DFT results

With r2SCAN+rVV10, we obtain for a 2-atom Re cluster on α-cristobalite SiO2(101) with 2.4 OSiMe3 and 2.4 OH per nm² (remark: this method missed its lab check; reactions weren't searched for, so a lower one may exist) a ΔE (surface-bond-breaking vs lowest-energy intact configuration) of -3.95 eV.

With DFT-PBEsol, we obtain for a 3-atom Nb cluster on θ-TaN(0001), with a full layer of NH in the places of the next N (remark: an idealized termination; the same calculation in r2SCAN+rVV10 missed its lab check; reactions weren't searched for, so a lower one may exist) a ΔE (surface-bond-breaking vs lowest-energy intact configuration) of -5.94 eV.

With DFT-PBEsol, we obtain for Mn_6 adsorbed on pristine β-Mo2N(001) (remark: the same calculation in r2SCAN+rVV10 missed its lab check; reactions weren't searched for, so a lower one may exist) a ΔE (surface-bond-breaking vs lowest-energy intact configuration) of -0.49 eV.

Calculations on a Rh cluster of 4 atoms on the Si(111) surface, each top Si site bearing a single CH3 with r2SCAN+rVV10 (remark: this method missed its lab check; reactions weren't searched for, so a lower one may exist) yield a ΔE (surface-bond-breaking vs lowest-energy intact configuration) of 9.92 eV.